Calculated properties

transition-state theory with Eckart tunneling on PBE0-D3(BJ)//ωB97X-D3(BJ) predicts that the homogeneous gas-phase protolytic reaction between Ti(CH$_{3}$O)$_{2}$I$_{2}$ and CH$_{3}$OH producing Ti(CH$_{3}$O)$_{3}$I and HI (remark: the same calculation in ωB97M-V missed its lab check on rates) has a log10 of the rate constant in cm³ molecule⁻¹ s⁻¹ (100 °C, high-pressure limit) of -13.9, a log10 of the rate constant in cm³ molecule⁻¹ s⁻¹ (200 °C, high-pressure limit) of -14.1, a log10 of the rate constant in cm³ molecule⁻¹ s⁻¹ (300 °C, high-pressure limit) of -14.2 and a log10 of the rate constant in cm³ molecule⁻¹ s⁻¹ (400 °C, high-pressure limit) of -14.2.
transition-state theory with Eckart tunneling on PBE0-D3(BJ)//ωB97X-D3(BJ) predicts that the gas-phase abstraction SiH(CH3)3 + CF3 → SiH(CH2)(CH3)2 + CHF3 has a log10 of the rate constant in cm³ molecule⁻¹ s⁻¹ (100 °C, high-pressure limit) of -16.8, a log10 of the rate constant in cm³ molecule⁻¹ s⁻¹ (200 °C, high-pressure limit) of -16.3, a log10 of the rate constant in cm³ molecule⁻¹ s⁻¹ (300 °C, high-pressure limit) of -15.9 and a log10 of the rate constant in cm³ molecule⁻¹ s⁻¹ (400 °C, high-pressure limit) of -15.6.
transition-state theory with Eckart tunneling on PBE0-D3(BJ)//ωB97X-D3(BJ) gives the gas-phase protolysis Sn(CH3)(OH)3 + H2O → Sn(OH)4 + CH4 (remark: the same calculation in ωB97M-V missed its lab check on rates) a log10 of the rate constant in cm³ molecule⁻¹ s⁻¹ (100 °C, high-pressure limit) of -31.0, a log10 of the rate constant in cm³ molecule⁻¹ s⁻¹ (200 °C, high-pressure limit) of -27.5, a log10 of the rate constant in cm³ molecule⁻¹ s⁻¹ (300 °C, high-pressure limit) of -25.2 and a log10 of the rate constant in cm³ molecule⁻¹ s⁻¹ (400 °C, high-pressure limit) of -23.5.
transition-state theory with Eckart tunneling on PBE0-D3(BJ)//ωB97X-D3(BJ) (ωB97X-V for some structures) gives WF$_{6}$ + GeH$_{2}$ → W(GeH$_{2}$F)F$_{5}$ (insertion, gas phase) (remark: the same calculation in ωB97M-V missed its lab check on rates; may be far slower at low pressure) a log10 of the rate constant in cm³ molecule⁻¹ s⁻¹ (100 °C, high-pressure limit) of -14.8, a log10 of the rate constant in cm³ molecule⁻¹ s⁻¹ (200 °C, high-pressure limit) of -14.3, a log10 of the rate constant in cm³ molecule⁻¹ s⁻¹ (300 °C, high-pressure limit) of -14.0 and a log10 of the rate constant in cm³ molecule⁻¹ s⁻¹ (400 °C, high-pressure limit) of -13.8.
transition-state theory with Eckart tunneling on PBE0-D3(BJ)//ωB97X-D3(BJ) gives the gas-phase protolysis WHCp2Cl + HCl → WCp2Cl2 + H2 (remark: the same calculation in ωB97M-V missed its lab check on rates) a log10 of the rate constant in cm³ molecule⁻¹ s⁻¹ (100 °C, high-pressure limit) of -32.9, a log10 of the rate constant in cm³ molecule⁻¹ s⁻¹ (200 °C, high-pressure limit) of -28.6, a log10 of the rate constant in cm³ molecule⁻¹ s⁻¹ (300 °C, high-pressure limit) of -25.8 and a log10 of the rate constant in cm³ molecule⁻¹ s⁻¹ (400 °C, high-pressure limit) of -23.8.
transition-state theory with Eckart tunneling on ωB97M-V//ωB97X-D3(BJ) predicts that the gas-phase silylation Al(N(CH3)2)3 + Si2H6 → Al(N(CH3)2)2(SiH3) + SiH3N(CH3)2 (remark: not checked against measurements) has a log10 of the rate constant in cm³ molecule⁻¹ s⁻¹ (100 °C, high-pressure limit) of -22.9, a log10 of the rate constant in cm³ molecule⁻¹ s⁻¹ (200 °C, high-pressure limit) of -21.3, a log10 of the rate constant in cm³ molecule⁻¹ s⁻¹ (300 °C, high-pressure limit) of -20.2 and a log10 of the rate constant in cm³ molecule⁻¹ s⁻¹ (400 °C, high-pressure limit) of -19.4.
transition-state theory with Eckart tunneling on ωB97M-V//ωB97X-D3(BJ) gives the abstraction reaction CH$_{3}$ + Co(acac)2 → CH$_{4}$ + Co(CH$_{3}$C(O)CHC(CH$_{2}$)O)(acac) (gas phase) (acac: acetylacetonate) (remark: not checked against measurements) a log10 of the rate constant in cm³ molecule⁻¹ s⁻¹ (100 °C, high-pressure limit) of -17.6, a log10 of the rate constant in cm³ molecule⁻¹ s⁻¹ (200 °C, high-pressure limit) of -16.7, a log10 of the rate constant in cm³ molecule⁻¹ s⁻¹ (300 °C, high-pressure limit) of -16.0 and a log10 of the rate constant in cm³ molecule⁻¹ s⁻¹ (400 °C, high-pressure limit) of -15.5.
transition-state theory with Eckart tunneling on PW6B95-D3(BJ)//ωB97X-D3(BJ) gives the gas-phase reaction between OsO$_{4}$ and CH$_{3}$OH yielding the addition product OsO$_{3}$(CH$_{3}$O)(OH) (remark: not checked against measurements; may be far slower at low pressure) a log10 of the rate constant in cm³ molecule⁻¹ s⁻¹ (100 °C, high-pressure limit) of -27.5, a log10 of the rate constant in cm³ molecule⁻¹ s⁻¹ (200 °C, high-pressure limit) of -24.6, a log10 of the rate constant in cm³ molecule⁻¹ s⁻¹ (300 °C, high-pressure limit) of -22.7 and a log10 of the rate constant in cm³ molecule⁻¹ s⁻¹ (400 °C, high-pressure limit) of -21.3.
transition-state theory with Eckart tunneling on PBE0-D3(BJ)//ωB97X-D3(BJ) predicts that the gas-phase abstraction pathway from Sn(CH$_{3}$)$_{4}$ + CH$_{3}$ to Sn(CH$_{2}$)(CH$_{3}$)$_{3}$ + CH$_{4}$ has a log10 of the rate constant in cm³ molecule⁻¹ s⁻¹ (100 °C, high-pressure limit) of -16.4, a log10 of the rate constant in cm³ molecule⁻¹ s⁻¹ (200 °C, high-pressure limit) of -15.5, a log10 of the rate constant in cm³ molecule⁻¹ s⁻¹ (300 °C, high-pressure limit) of -14.9 and a log10 of the rate constant in cm³ molecule⁻¹ s⁻¹ (400 °C, high-pressure limit) of -14.4.
transition-state theory with Eckart tunneling on ωB97M-V//ωB97X-D3(BJ) gives the gas-phase protolysis Ru(CH2CHCH2)2(cod) + HCl → Ru(CH2CHCH2)(cod)Cl + CH3CHCH2 (cod: 1,5-cyclooctadiene) (remark: this method missed its lab check on rates) a log10 of the rate constant in cm³ molecule⁻¹ s⁻¹ (100 °C, high-pressure limit) of -22.3, a log10 of the rate constant in cm³ molecule⁻¹ s⁻¹ (200 °C, high-pressure limit) of -20.3, a log10 of the rate constant in cm³ molecule⁻¹ s⁻¹ (300 °C, high-pressure limit) of -19.0 and a log10 of the rate constant in cm³ molecule⁻¹ s⁻¹ (400 °C, high-pressure limit) of -18.1.
transition-state theory with Eckart tunneling on r2SCAN-D4//ωB97X-D3(BJ) gives the homogeneous gas-phase protolytic reaction between BBr$_{2}$OCH$_{3}$ and CH$_{3}$OH producing BBr(OCH$_{3}$)$_{2}$ and HBr (remark: the same calculation in ωB97M-V missed its lab check on rates) a log10 of the rate constant in cm³ molecule⁻¹ s⁻¹ (100 °C, high-pressure limit) of -14.4, a log10 of the rate constant in cm³ molecule⁻¹ s⁻¹ (200 °C, high-pressure limit) of -14.5, a log10 of the rate constant in cm³ molecule⁻¹ s⁻¹ (300 °C, high-pressure limit) of -14.6 and a log10 of the rate constant in cm³ molecule⁻¹ s⁻¹ (400 °C, high-pressure limit) of -14.6.
transition-state theory with Eckart tunneling on r2SCAN-D4//ωB97X-D3(BJ) predicts that the ligand redistribution WH$_{2}$Cl$_{4}$(g) + SiH$_{4}$(g) → WH$_{3}$Cl$_{3}$(g) + SiH$_{3}$Cl(g) (remark: not checked against measurements; a lower saddle may exist) has a log10 of the rate constant in cm³ molecule⁻¹ s⁻¹ (100 °C, high-pressure limit) of -19.4, a log10 of the rate constant in cm³ molecule⁻¹ s⁻¹ (200 °C, high-pressure limit) of -18.2, a log10 of the rate constant in cm³ molecule⁻¹ s⁻¹ (300 °C, high-pressure limit) of -17.5 and a log10 of the rate constant in cm³ molecule⁻¹ s⁻¹ (400 °C, high-pressure limit) of -16.9.
transition-state theory with Eckart tunneling on PW6B95-D3(BJ)//ωB97X-D3(BJ) (ωB97X-V for some structures) gives the gas-phase ligand exchange W((CH3)3CN)2(N(CH3)2)2 + AlH3 → WH((CH3)3CN)2(N(CH3)2) + AlH2(N(CH3)2) (remark: not checked against measurements; in ωB97M-V at 300 °C it's limited by collisions, so only an upper bound; overstated, as the saddle lies below the reactants; the pair may be trapped as a complex) a log10 of the rate constant in cm³ molecule⁻¹ s⁻¹ (100 °C, high-pressure limit) of -9.4, a log10 of the rate constant in cm³ molecule⁻¹ s⁻¹ (200 °C, high-pressure limit) of -9.3, a log10 of the rate constant in cm³ molecule⁻¹ s⁻¹ (300 °C, high-pressure limit) of -9.3 and a log10 of the rate constant in cm³ molecule⁻¹ s⁻¹ (400 °C, high-pressure limit) of -9.3.
transition-state theory with Eckart tunneling on PBE0-D3(BJ)//ωB97X-D3(BJ) (ωB97X-V for some structures) predicts that the formation of W(CH$_{2}$)(CH$_{3}$)$_{5}$ and OH from W(CH$_{3}$)$_{6}$ and a free O atom via gas-phase abstraction (remark: not checked against measurements) has a log10 of the rate constant in cm³ molecule⁻¹ s⁻¹ (100 °C, high-pressure limit) of -9.8, a log10 of the rate constant in cm³ molecule⁻¹ s⁻¹ (200 °C, high-pressure limit) of -10.1, a log10 of the rate constant in cm³ molecule⁻¹ s⁻¹ (300 °C, high-pressure limit) of -10.3 and a log10 of the rate constant in cm³ molecule⁻¹ s⁻¹ (400 °C, high-pressure limit) of -10.5.
transition-state theory with Eckart tunneling on PBE0-D3(BJ)//ωB97X-D3(BJ) predicts that the gas-phase ligand exchange SiH2ClCH3 + Al(CH3)3 → SiH2(CH3)2 + Al(CH3)2Cl (remark: not checked against measurements) has a log10 of the rate constant in cm³ molecule⁻¹ s⁻¹ (100 °C, high-pressure limit) of -25.2, a log10 of the rate constant in cm³ molecule⁻¹ s⁻¹ (200 °C, high-pressure limit) of -23.1, a log10 of the rate constant in cm³ molecule⁻¹ s⁻¹ (300 °C, high-pressure limit) of -21.6 and a log10 of the rate constant in cm³ molecule⁻¹ s⁻¹ (400 °C, high-pressure limit) of -20.6.
transition-state theory with Eckart tunneling on PW6B95-D3(BJ)//ωB97X-D3(BJ) predicts that the gas-phase reaction between MoO$_{2}$Cl$_{2}$ and GeH$_{4}$ yielding the addition product Mo(GeH$_{3}$O)(OH)Cl$_{2}$ (remark: not checked against measurements; needs a change of spin, so may be far slower; may be far slower at low pressure; a path in another spin may be far faster) has a log10 of the rate constant in cm³ molecule⁻¹ s⁻¹ (100 °C, singlet path, high-pressure limit) of -35.7, a log10 of the rate constant in cm³ molecule⁻¹ s⁻¹ (200 °C, singlet path, high-pressure limit) of -31.0, a log10 of the rate constant in cm³ molecule⁻¹ s⁻¹ (300 °C, singlet path, high-pressure limit) of -27.9 and a log10 of the rate constant in cm³ molecule⁻¹ s⁻¹ (400 °C, singlet path, high-pressure limit) of -25.7.
transition-state theory with Eckart tunneling on PW6B95-D3(BJ)//ωB97X-D3(BJ) predicts that the gas-phase ligand transfer Zr(N(CH$_{3}$)$_{2}$)4 + Si$_{2}$H$_{6}$ -> ZrH(N(CH$_{3}$)$_{2}$)3 + CH$_{3}$N(CH$_{3}$)SiH$_{2}$SiH$_{3}$ (remark: not checked against measurements) has a log10 of the rate constant in cm³ molecule⁻¹ s⁻¹ (100 °C, high-pressure limit) of -17.6, a log10 of the rate constant in cm³ molecule⁻¹ s⁻¹ (200 °C, high-pressure limit) of -17.2, a log10 of the rate constant in cm³ molecule⁻¹ s⁻¹ (300 °C, high-pressure limit) of -16.9 and a log10 of the rate constant in cm³ molecule⁻¹ s⁻¹ (400 °C, high-pressure limit) of -16.7.
transition-state theory with Eckart tunneling on r2SCAN-D4//ωB97X-D3(BJ) predicts that the gas-phase oxidative-addition pathway from RhCl3 + PH3 to RhH(PH2)Cl3 (remark: the same calculation in ωB97M-V missed its lab check on rates; a ground state's spin is unsure; spin-contaminated; a lower saddle may exist; overstated, as the saddle lies below the reactants; may be far slower at low pressure; the pair may be trapped as a complex) has a log10 of the rate constant in cm³ molecule⁻¹ s⁻¹ (100 °C, high-pressure limit) of -9.4, a log10 of the rate constant in cm³ molecule⁻¹ s⁻¹ (200 °C, high-pressure limit) of -9.4, a log10 of the rate constant in cm³ molecule⁻¹ s⁻¹ (300 °C, high-pressure limit) of -9.4 and a log10 of the rate constant in cm³ molecule⁻¹ s⁻¹ (400 °C, high-pressure limit) of -9.6.
transition-state theory with Eckart tunneling on PBE0-D3(BJ)//ωB97X-D3(BJ) predicts that the ligand redistribution Al(CH$_{3}$)$_{2}$Cl(g) + SiH(CH$_{3}$)$_{3}$(g) → AlH(CH$_{3}$)Cl(g) + Si(CH$_{3}$)$_{4}$(g) (remark: not checked against measurements) has a log10 of the rate constant in cm³ molecule⁻¹ s⁻¹ (100 °C, high-pressure limit) of -27.5, a log10 of the rate constant in cm³ molecule⁻¹ s⁻¹ (200 °C, high-pressure limit) of -25.0, a log10 of the rate constant in cm³ molecule⁻¹ s⁻¹ (300 °C, high-pressure limit) of -23.3 and a log10 of the rate constant in cm³ molecule⁻¹ s⁻¹ (400 °C, high-pressure limit) of -22.1.
transition-state theory with Eckart tunneling on PW6B95-D3(BJ)//ωB97X-D3(BJ) predicts that the gas-phase abstraction AlF3 + GeH3 → AlF2 + GeH3F (remark: in ωB97M-V at 300 °C it's limited by the products' separation, so only an upper bound) has a log10 of the rate constant in cm³ molecule⁻¹ s⁻¹ (100 °C, high-pressure limit) of -23.8, a log10 of the rate constant in cm³ molecule⁻¹ s⁻¹ (200 °C, high-pressure limit) of -20.6, a log10 of the rate constant in cm³ molecule⁻¹ s⁻¹ (300 °C, high-pressure limit) of -18.6 and a log10 of the rate constant in cm³ molecule⁻¹ s⁻¹ (400 °C, high-pressure limit) of -17.3.
transition-state theory with Eckart tunneling on PW6B95-D3(BJ)//ωB97X-D3(BJ) gives the gas-phase reaction Hf(CH3O)(MeCp)2(CH3) + Si(NH2)4 → Hf(CH3O)(MeCp)(CH3)(NH2) + Si(NH2)3(cyclo[C(CH3)CHCHCHCH]) (second reactant: a molecular model of an amino group; surface modeled: silicon nitride) (remark: not checked against measurements; another of the model's groups binds in the highest saddle, which may lie too low) a log10 of the rate constant in cm³ molecule⁻¹ s⁻¹ (100 °C, high-pressure limit) of -33.6, a log10 of the rate constant in cm³ molecule⁻¹ s⁻¹ (200 °C, high-pressure limit) of -30.2, a log10 of the rate constant in cm³ molecule⁻¹ s⁻¹ (300 °C, high-pressure limit) of -27.9 and a log10 of the rate constant in cm³ molecule⁻¹ s⁻¹ (400 °C, high-pressure limit) of -26.3.
transition-state theory with Eckart tunneling on PW6B95-D3(BJ)//ωB97X-D3(BJ) (ωB97X-V for some structures) gives the gas-phase protolysis Ru(CH3)Cp(CO)2 + HCl → Ru(CH3)Cl(CO)2 + CpH (remark: the same calculation in ωB97M-V missed its lab check on rates; part of the path wasn't followed, so the barrier may be higher) a log10 of the rate constant in cm³ molecule⁻¹ s⁻¹ (100 °C, high-pressure limit) of -30.4, a log10 of the rate constant in cm³ molecule⁻¹ s⁻¹ (200 °C, high-pressure limit) of -26.6, a log10 of the rate constant in cm³ molecule⁻¹ s⁻¹ (300 °C, high-pressure limit) of -24.2 and a log10 of the rate constant in cm³ molecule⁻¹ s⁻¹ (400 °C, high-pressure limit) of -22.4.
transition-state theory with Eckart tunneling on PW6B95-D3(BJ)//ωB97X-D3(BJ) gives the ligand redistribution NbI$_{5}$(g) + SiH$_{2}$Cl$_{2}$(g) → NbHI$_{4}$(g) + SiHCl$_{2}$I(g) (remark: not checked against measurements) a log10 of the rate constant in cm³ molecule⁻¹ s⁻¹ (100 °C, high-pressure limit) of -22.9, a log10 of the rate constant in cm³ molecule⁻¹ s⁻¹ (200 °C, high-pressure limit) of -21.4, a log10 of the rate constant in cm³ molecule⁻¹ s⁻¹ (300 °C, high-pressure limit) of -20.4 and a log10 of the rate constant in cm³ molecule⁻¹ s⁻¹ (400 °C, high-pressure limit) of -19.6.
transition-state theory with Eckart tunneling on CCSD(T)//ωB97X-D3(BJ) predicts that the ligand redistribution ZrF$_{4}$(g) + SiH$_{2}$I$_{2}$(g) → ZrF$_{3}$I(g) + SiH$_{2}$FI(g) (remark: not checked against measurements; its basis overbinds saddles with such heavy atoms, so the barrier is probably too low) has a log10 of the rate constant in cm³ molecule⁻¹ s⁻¹ (100 °C, high-pressure limit) of -19.7, a log10 of the rate constant in cm³ molecule⁻¹ s⁻¹ (200 °C, high-pressure limit) of -18.6, a log10 of the rate constant in cm³ molecule⁻¹ s⁻¹ (300 °C, high-pressure limit) of -17.9 and a log10 of the rate constant in cm³ molecule⁻¹ s⁻¹ (400 °C, high-pressure limit) of -17.3.
transition-state theory with Eckart tunneling on r2SCAN-D4//ωB97X-D3(BJ) predicts that the gas-phase ligand exchange NiCp(NO) + AlCl3 → NiCl(NO) + AlCpCl2 (remark: not checked against measurements; in ωB97M-V at 300 °C it's limited by the products' separation, so only an upper bound; spin-contaminated; one step's saddle wasn't found in DFT; overstated, as the saddle lies below the reactants) has a log10 of the rate constant in cm³ molecule⁻¹ s⁻¹ (100 °C, high-pressure limit) of -24.1, a log10 of the rate constant in cm³ molecule⁻¹ s⁻¹ (200 °C, high-pressure limit) of -20.7, a log10 of the rate constant in cm³ molecule⁻¹ s⁻¹ (300 °C, high-pressure limit) of -18.5 and a log10 of the rate constant in cm³ molecule⁻¹ s⁻¹ (400 °C, high-pressure limit) of -17.0.
transition-state theory with Eckart tunneling on PBE0-D3(BJ)//ωB97X-D3(BJ) predicts that the gas-phase ligand exchange Ir(Me-amd)(CO)2 + SiH3N(CH3)2 → Ir(N(CH3)2)(CO)2 + SiH3N(C(CH3)(NCH3))(CH3) (Me-amd: N,N'-dimethylacetamidinate) (remark: not checked against measurements; a far lower saddle may exist) has a log10 of the rate constant in cm³ molecule⁻¹ s⁻¹ (100 °C, high-pressure limit) of -27.8, a log10 of the rate constant in cm³ molecule⁻¹ s⁻¹ (200 °C, high-pressure limit) of -25.5, a log10 of the rate constant in cm³ molecule⁻¹ s⁻¹ (300 °C, high-pressure limit) of -24.0 and a log10 of the rate constant in cm³ molecule⁻¹ s⁻¹ (400 °C, high-pressure limit) of -22.9.
transition-state theory with Eckart tunneling on r2SCAN-D4//ωB97X-D3(BJ) predicts that the gas-phase insertion SiH3N(CH3)2 + SiHCl → CH3N(CH3)SiH2SiH2Cl (remark: the same calculation in ωB97M-V missed its lab check on rates; overstated, as the saddle lies below the reactants; may be far slower at low pressure) has a log10 of the rate constant in cm³ molecule⁻¹ s⁻¹ (100 °C, high-pressure limit) of -9.4, a log10 of the rate constant in cm³ molecule⁻¹ s⁻¹ (200 °C, high-pressure limit) of -9.5, a log10 of the rate constant in cm³ molecule⁻¹ s⁻¹ (300 °C, high-pressure limit) of -10.1 and a log10 of the rate constant in cm³ molecule⁻¹ s⁻¹ (400 °C, high-pressure limit) of -10.8.
transition-state theory with Eckart tunneling on CCSD(T)//ωB97X-D3(BJ) predicts that the gas-phase silylation reaction CuI + SiH$_{2}$Cl$_{2}$ → Cu(SiHCl$_{2}$) + HI (remark: not checked against measurements; its basis overbinds saddles with such heavy atoms, so the barrier is probably too low) has a log10 of the rate constant in cm³ molecule⁻¹ s⁻¹ (100 °C, high-pressure limit) of -23.9, a log10 of the rate constant in cm³ molecule⁻¹ s⁻¹ (200 °C, high-pressure limit) of -20.9, a log10 of the rate constant in cm³ molecule⁻¹ s⁻¹ (300 °C, high-pressure limit) of -19.2 and a log10 of the rate constant in cm³ molecule⁻¹ s⁻¹ (400 °C, high-pressure limit) of -18.1.
transition-state theory with Eckart tunneling on ωB97M-V//ωB97X-D3(BJ) predicts that the gas-phase ligand exchange Ti(N(CH3)2)2Cl2 + Si2H6 → TiH(N(CH3)2)2Cl + SiH3SiH2Cl (remark: not checked against measurements) has a log10 of the rate constant in cm³ molecule⁻¹ s⁻¹ (100 °C, high-pressure limit) of -32.1, a log10 of the rate constant in cm³ molecule⁻¹ s⁻¹ (200 °C, high-pressure limit) of -28.6, a log10 of the rate constant in cm³ molecule⁻¹ s⁻¹ (300 °C, high-pressure limit) of -26.2 and a log10 of the rate constant in cm³ molecule⁻¹ s⁻¹ (400 °C, high-pressure limit) of -24.6.
transition-state theory with Eckart tunneling on PBE0-D3(BJ)//ωB97X-D3(BJ) predicts that the gas-phase abstraction ScCp2Cl + SiCl3 → ScCp2 + SiCl4 (remark: not checked against measurements; in ωB97M-V at 300 °C it's limited by the products' separation, so only an upper bound; overstated, as the saddle lies below the reactants) has a log10 of the rate constant in cm³ molecule⁻¹ s⁻¹ (100 °C, high-pressure limit) of -15.1, a log10 of the rate constant in cm³ molecule⁻¹ s⁻¹ (200 °C, high-pressure limit) of -14.2, a log10 of the rate constant in cm³ molecule⁻¹ s⁻¹ (300 °C, high-pressure limit) of -13.6 and a log10 of the rate constant in cm³ molecule⁻¹ s⁻¹ (400 °C, high-pressure limit) of -13.2.
transition-state theory with Eckart tunneling on PBE0-D3(BJ)//ωB97X-D3(BJ) gives the ligand redistribution GaH$_{2}$(CH$_{3}$)(g) + SiH$_{4}$(g) → GaH$_{3}$(g) + SiH$_{3}$CH$_{3}$(g) (remark: not checked against measurements) a log10 of the rate constant in cm³ molecule⁻¹ s⁻¹ (100 °C, high-pressure limit) of -27.9, a log10 of the rate constant in cm³ molecule⁻¹ s⁻¹ (200 °C, high-pressure limit) of -24.8, a log10 of the rate constant in cm³ molecule⁻¹ s⁻¹ (300 °C, high-pressure limit) of -22.8 and a log10 of the rate constant in cm³ molecule⁻¹ s⁻¹ (400 °C, high-pressure limit) of -21.3.
transition-state theory with Eckart tunneling on r2SCAN-D4//ωB97X-D3(BJ) gives GeH$_{4}$ + SiHCl → GeH$_{3}$SiH$_{2}$Cl (insertion, gas phase) (remark: the same calculation in ωB97M-V missed its lab check on rates; a lower saddle may exist; may be far slower at low pressure) a log10 of the rate constant in cm³ molecule⁻¹ s⁻¹ (100 °C, high-pressure limit) of -11.1, a log10 of the rate constant in cm³ molecule⁻¹ s⁻¹ (200 °C, high-pressure limit) of -11.4, a log10 of the rate constant in cm³ molecule⁻¹ s⁻¹ (300 °C, high-pressure limit) of -11.6 and a log10 of the rate constant in cm³ molecule⁻¹ s⁻¹ (400 °C, high-pressure limit) of -11.7.